First-principles data

SrNi2Al9 in P6/mmm, r2SCAN structure; LAK + Boltzmann transport with a constant mean free path (remark: not checked against measurements); transverse orbital magnetoresistance Δρ/ρ (averaged over three axes, with field times mean free path at 100 T nm): 1.9 %; transverse orbital magnetoresistance Δρ/ρ (averaged over three axes, with field times mean free path at 1000 T nm): 52 %; longitudinal orbital magnetoresistance Δρ/ρ (averaged over three axes, with field times mean free path at 100 T nm): 0.78 %; longitudinal orbital magnetoresistance Δρ/ρ (averaged over three axes, with field times mean free path at 1000 T nm): 16 %
AlY2 in No. 62, r2SCAN-optimized geometry with lattice parameters b < a < c; r2SCAN + spin-orbit coupling + Boltzmann transport with a constant mean free path (remark: not checked against measurements); transverse orbital magnetoresistance Δρ/ρ (averaged over three axes, with field times mean free path at 100 T nm): 2.0 %; transverse orbital magnetoresistance Δρ/ρ (averaged over three axes, with field times mean free path at 1000 T nm): 46 %; longitudinal orbital magnetoresistance Δρ/ρ (averaged over three axes, with field times mean free path at 100 T nm): 0.55 %; longitudinal orbital magnetoresistance Δρ/ρ (averaged over three axes, with field times mean free path at 1000 T nm): 7.3 %